crystal, system, method, remark, result
clean W(110), "reaction HfCl4 → HfCl3* + Cl* at a full inhibitor layer of bis(dimethylamino)dimethylsilane (bound by SiMe2(NMe2)2 → SiC4H12N* + C2H6N*; 1.3 per nm²), 1.48 nm² cell, gas at 10 Pa", transition-state theory on optB88-vdW//r²SCAN+rVV10, "not checked against measurements; from a constrained structure, not a true saddle; the inhibitors move aside, over an unknown barrier; the top may be a constrained point on the way into the layer; with estimated vibrations", Arrhenius Ea of the reaction from the adsorbed state at 250 °C 0.22 eV
OH-terminated amorphous HfO2 (6.7 OH nm⁻²), "tetraisopropoxohafnium adsorbed on a full inhibitor layer of (dimethylamino)trimethylsilane (bound by SiMe3(NMe2) + H* → SiC3H9* + C2H7N; 2.5 per nm²), 1.19 nm² cell", transition-state theory on ωB97M-V//r²SCAN+rVV10, not checked against measurements; crowded by its periodic images; one patch of a glass that a learned potential made; with estimated vibrations, Arrhenius E_des for intact molecular desorption at 250 °C 1.13 eV; log10 of the rate constant for non-dissociative desorption in s⁻¹ at 150 °C 6.4; log10 of the rate constant for non-dissociative desorption in s⁻¹ at 250 °C 9.0; log10 of the rate constant for non-dissociative desorption in s⁻¹ at 350 °C 10.7
"uncovered Cu(111) compared with a SiOCH surrogate, methylated amorphous SiO2 carrying 2.8 Si-bound CH3 and 1.4 OH per nm²", "initial uptake of dicarbonyl(cyclopentadienyl)cobalt with no inhibitor, precursor at 10 Pa", transition-state theory on r²SCAN+rVV10 (no better than guessing on published processes), "this method missed its lab check on sticking probabilities; first steps on ideal surfaces, not a film's selectivity; one patch of a glass that a learned potential made; the slab may have a lower form; this approach missed its lab check on selectivity; uptake on Cu(111) may be too high", log10 of the Cu(111)/SiOCH uptake rate ratio at 150 °C 19.3
"amorphous Si3N4 with 4.3 NH2 and 4.3 NH per nm², carrying the product of RuCpEt(CO)2 → RuC9H10O2* (with new covalent bonds)", "reaction Ru(C5H5)Et(CO)2* + H2 → RuHEt(CO)2* + CpH, 1.16 nm² cell, gas at 10 Pa", transition-state theory on optB88-vdW//r²SCAN+rVV10, not checked against measurements; its edge-sharing tetrahedra may be unusually reactive; one patch of a glass that a learned potential made; the reference surface relaxed to a lower form; the slab has a lower form, "log10 of the net rate per site in s⁻¹ at 150 °C, for this reaction in the absence of competing ones -16.6; log10 of the net rate per site in s⁻¹ at 250 °C, for this reaction in the absence of competing ones -12.8; log10 of the net rate per site in s⁻¹ at 350 °C, for this reaction in the absence of competing ones -10.2; log10 of the net rate per site in s⁻¹ at 450 °C, for this reaction in the absence of competing ones -8.3"
methyl-functionalized amorphous SiO2 (model of SiOCH) with 2.8 Si-CH3/nm² and 1.4 OH/nm², "bis(ethylcyclopentadienyl)ruthenium adsorbed on a full inhibitor layer of (3-aminopropyl)triethoxysilane (bound by APTES + H* → SiC7H18NO2* + C2H6O; 0.7 per nm²), 1.45 nm² cell", r²SCAN+rVV10, not checked against measurements; one patch of a glass that a learned potential made; the slab may have a lower form, non-dissociative adsorption energy (negative if bound) -0.81 eV
bare Cu(111), "reaction [C2H3O2]* + Hf(OiPr)4 → OiPr* + [C2H3O2]Hf(OiPr)3* (Hf(OiPr)4 = tetraisopropoxohafnium) at a full inhibitor layer of acetic acid (bound by AcOH → C2H3O2* + ½ H2; 6.7 per nm²), 1.48 nm² cell", optB88-vdW//r²SCAN+rVV10, "not checked against measurements; a product has no bond to the surface, and might desorb", energy change of reaction from isolated reactants to adsorbed products -0.22 eV
rutile SnO2(110) with 4.7 nm⁻² terminal OH and 4.7 nm⁻² bridging OH, "reaction O-H* + MoO2Cl2 → O-MoO2Cl* + HCl, 1.29 nm² cell", r²SCAN+rVV10, sensitive to the slab's thickness, H–Cl separation at the saddle point for the bond that forms 1.44 Å; Mo–O separation at the saddle point for the bond that forms 1.95 Å; O–H separation at the saddle point for the bond that breaks 1.40 Å; Mo–Cl separation at the saddle point for the bond that breaks 2.78 Å; lower limit of the transition-state imaginary frequency 504 cm^-1; zero-point correction to the activation energy measured from the separated reactants -0.15 eV
clean Ru(0001), "reaction Ta(NtBu)(NMe2)3 → C10H26N4Ta* + H* (by C-H scission; Ta(NtBu)(NMe2)3 = (tert-butylimido)tris(dimethylamido)tantalum) at a full inhibitor layer of butanethiol (bound by BuSH → C4H9S* + ½ H2; 5.7 per nm²), less one molecule per cell,, 1.57 nm² cell, gas at 10 Pa", transition-state theory on r²SCAN+rVV10, not checked against measurements; an unconfirmed saddle; assumes that the H is carried off; with estimated vibrations, "log10 of the net rate per site in s⁻¹ at 150 °C, for this reaction in the absence of competing ones -22.9; log10 of the net rate per site in s⁻¹ at 250 °C, for this reaction in the absence of competing ones -19.9; log10 of the net rate per site in s⁻¹ at 350 °C, for this reaction in the absence of competing ones -17.8"
wurtzite CoO(0001) with 5.7 bridging OH per nm² (a model of cobalt's native oxide), "reaction C2H5O* + H2O → EtOH + OH* at a full inhibitor layer of ethanol (bound by EtOH + OH* → C2H5O* + H2O; 5.7 per nm²), 1.40 nm² cell, gas at 10 Pa", transition-state theory on optB88-vdW//r²SCAN+rVV10, r2SCAN+rVV10 missed its lab check on layers' densities and losses; the reference surface relaxed to a lower form; this method nearly closes the oxide's gap, log10(k_rev/s⁻¹) at 250 °C 10.6; kB T² d ln k_des/dT for the gaseous product at 250 °C 0.66 eV; log10[k_des(product) (s⁻¹)] at 250 °C 11.1; log10 of the reaction probability at 250 °C -2.8
pristine (110) surface of NiAl, "MoCl5 adsorbed on a full inhibitor layer of butanethiol (bound by BuSH → C4H9S* + ½ H2; 6.5 per nm²), 0.92 nm² cell", r²SCAN+rVV10, "not checked against measurements; the adsorbed precursor is ionized, so this holds only at about one per cell", non-dissociative adsorption energy (negative if bound) -1.27 eV
bare C54-TiSi2(001), "reaction HfCp(OMe)3 → Hf(OMe)3* + C5H5* (HfCp(OMe)3 = (cyclopentadienyl)trimethoxohafnium), 1.57 nm² cell, gas at 10 Pa", transition-state theory on rev-vdW-DF2//r²SCAN+rVV10, this method missed its lab check on sticking probabilities; a higher saddle may lie on the way; the saddle may be that of another motion; the slab has a lower form; with estimated vibrations, "log10 of the surface reaction rate constant relative to the adsorbed state, k in s⁻¹, T = 250 °C 9.4"
hydroxyl-covered hexagonal La2O3(0001) (OH coverage 10.0 nm⁻²), "tetrakis(dimethylamido)hafnium adsorbed on a full inhibitor layer of aniline (bound by aniline + OH* → C6H6N* + H2O; 3.3 per nm²), 1.20 nm² cell", r²SCAN+rVV10, "not checked against measurements; the slab has a lower form; the surface has many forms, and lower ones may exist", non-dissociative adsorption energy (negative if bound) -0.79 eV
bare TiN(100), "reaction C2H6ClSi* → CH3* + CH3ClSi* at a full inhibitor layer of dichlorodimethylsilane (bound by SiMe2Cl2 → SiC2H6Cl* + Cl*; 1.7 per nm²), 1.78 nm² cell", r²SCAN+rVV10, this method missed its lab check on layers' densities and losses; the products may lie far above their lowest places, reaction energy to the adsorbed products 1.30 eV
"H-capped germanium (100)-(2×1) surface, one H on each atom of the dimers", "reaction Ge-H* + B2H6 → Ge-B2H5* + H2, 1.28 nm² cell, gas at 10 Pa", transition-state theory on rev-vdW-DF2//r²SCAN+rVV10, not checked against measurements; other bonds change too, log10[k_des(product) (s⁻¹)] at 250 °C 12.4
"Si0.5Ge0.5(100) with OH on the Si end and H on the Ge end of each dimer, placed on alternate sides of the row", "reaction HfCl4 → HfCl3* + Cl* (opening one of the surface's Si-Si bonds), 1.22 nm² cell", optB88-vdW//r²SCAN+rVV10, not checked against measurements; one random arrangement of the alloy, energy change of reaction from isolated reactants to adsorbed products 1.22 eV
"amorphous WO3 with 4.1 OH per nm² (a model of tungsten's native oxide), carrying the product of O-H* + Mo(MeCp)(CO)2(NO) → O-Mo(CO)2(NO)* + MeCpH", "H2 adsorbed, 1.46 nm² cell, gas at 10 Pa", transition-state theory on rev-vdW-DF2//r²SCAN+rVV10, not checked against measurements; includes a rearrangement of the surface; one patch of a glass that a learned potential made; the precursor's own reaction is doubtful, "common logarithm of the fraction of sites occupied by the intact molecule at equilibrium at 250 °C, disregarding reactions -7.1"
clean Mo(110), "reaction Si(OH)(OtBu)3 → Si(OtBu)3* + OH* (Si(OH)(OtBu)3 = tris(tert-butoxy)(hydroxy)silane) at a full inhibitor layer of aniline (bound by aniline → C6H6N* + ½ H2; 2.6 per nm²), less one molecule per cell,, 1.54 nm² cell, gas at 10 Pa", transition-state theory on optB88-vdW//r²SCAN+rVV10, "not checked against measurements; from a constrained structure, not a true saddle; with estimated vibrations", "log10 of the surface reaction rate constant relative to the adsorbed state, k in s⁻¹, T = 250 °C -3.9"
OH-terminated amorphous Al2O3 (7.2 OH nm⁻²), "reaction O-[C3H9Si]* + InMe3 → O-InMe2* + [C3H9Si]Me (InMe3 = trimethylindium) at a full inhibitor layer of (dimethylamino)trimethylsilane (bound by SiMe3(NMe2) + H* → SiC3H9* + C2H7N; 2.7 per nm²), less one molecule per cell,, 1.11 nm² cell, gas at 10 Pa", transition-state theory on rev-vdW-DF2//r²SCAN+rVV10, not checked against measurements; one patch of a glass that a learned potential made; the slab has a lower form; with estimated vibrations, "log10 of the net rate per site in s⁻¹ at 150 °C, for this reaction in the absence of competing ones -27.8; log10 of the net rate per site in s⁻¹ at 250 °C, for this reaction in the absence of competing ones -23.0; log10 of the net rate per site in s⁻¹ at 350 °C, for this reaction in the absence of competing ones -19.8"
clean Co(0001), "H2 adsorbed on a full inhibitor layer of 3-hexyne (bound by hexyne → C6H9* + ½ H2; 3.4 per nm²), 1.47 nm² cell", r²SCAN+rVV10, -, "Δμz of the cell on adsorption, with z along the outward normal and positive meaning positive end outward 0.00 e Å; Δφ on adsorption 0.00 eV; ZPE correction to the adsorption energy 0.03 eV; adsorption entropy ΔS_ads at 250 °C and 1 bar, harmonic approximation -56 J/(mol K)"
Si(100)-(2×1) surface with one NH2 and one H per dimer and all NH2 groups aligned on one side of the row, "MoO2Cl2 adsorbed, 1.18 nm² cell", transition-state theory on optB88-vdW//r²SCAN+rVV10, not checked against measurements, Arrhenius E_des for intact molecular desorption at 250 °C 1.08 eV; log10 of the rate constant for non-dissociative desorption in s⁻¹ at 150 °C 5.9; log10 of the rate constant for non-dissociative desorption in s⁻¹ at 250 °C 8.4; log10 of the rate constant for non-dissociative desorption in s⁻¹ at 350 °C 10.1; log10 of the rate constant for non-dissociative desorption in s⁻¹ at 450 °C 11.3